Computed values

1. La4Pt7 in C222: DFT-r2SCAN density 12.9 g/cm³